DFT results

the reaction Ir(C2H4)2(acac)* → Ir(C2H4)2* + acac* on Ir(111) precovered with 11.2 Al per nm² (1.61 nm² cell, acac: acetylacetonate) was studied in r²SCAN+rVV10//rev-vdW-DF2 (remark: the same calculation in rev-vdW-DF2 missed its lab check on clean surfaces' barriers; the surface itself rearranges; an adsorbed state may be short-lived; the search may have missed a lower arrangement of the layer; DFT didn't follow the whole path), where its forward activation barrier from the adsorbed reactant equals 0.24 eV. Within DFT-PBEsol, polar orthorhombic (Pca21) Hf$_{0.5}$Zr$_{0.5}$O$_2$ with Ba on 3.12% of the cation sites and compensating vacancies on 1.56% of the O sites (biaxially strained (-2%) (111) film, single Zr$_{16}$Hf$_{15}$BaO$_{63}$ SQS, coherent polarization reversal, O-crossing path through Pbcm (cation planes traversed)) (remark: not checked against measurements) is found to have an energy barrier to polarisation reversal, ΔE$_b$ of 126.0 meV per formula unit, an energy difference between the reversed and initial states at fixed dopant positions of -4.3 meV per formula unit and a P$_s$ along c (ΔP/2) of 62.0 μC/cm². Within ωB97X-D3(BJ), the gas-phase insertion SiH(CH3)3 + GeH2 → CH3GeH2SiH(CH3)CH3 is found to have a reaction entropy change ΔS at 298 K and a pressure of 1 bar of -142.1 J/(mol K) and a change in zero-point energy on reaction of 13.9 kJ/mol. An F atom (in F4Ta; bonded to Ta; one of 3 alike) of reacted TaF5 (split into F4Ta (on Si) and F (on Si)) on bare, unpassivated NiSi(010) (space group No. 62, Pnma setting, b shortest) (coverage 0.89 × 10¹⁴ cm⁻²) was studied in r²SCAN+rVV10 (remark: the thin slab distorts; the surface is metastable, as it has a lower form; other products may be lower), where its fluorine–tantalum bond length equals 1.90 Å and its vertical offset Δz from the highest non-H atom of the pre-adsorption surface equals 2.2 Å.